DFT results

With PBEsol0, we obtain for HfSSeSi2Zr [P4mm] (remark: doubtful: it includes the strain energy of another functional's geometry) an excess enthalpy over a mechanical mixture of P4mm HfZrSi2S2 and P4mm HfZrSi2Se2 of 11.70 meV per atom.

Calculations on a neutral missing aluminum atom (v(Al)) (site 1 of 4) in Al4TaTi [Imma] (24-atom cell, from the pure elements) with MACE-MPA-0 (machine-learned potential) yield an energy of formation of 2.13 eV.

With DFT-PBEsol, we obtain for F substituting for O (site 1 of 4) in MgO [R-3m] (4.17% F) a lattice parameter along the a axis of 2.990 Å, a lattice constant c of 59.69 Å, a mean distance between the dopant and its 6 nearest neighbours of 2.225 Å and a relative change in volume per atom of 2.362 %.

With DFT-PBEsol, we obtain for a neutral missing zinc atom (v(Zn)) in Mg3O5Zn2 [C2/m] (30-atom cell, from the pure elements) an energy of formation of 4.70 eV.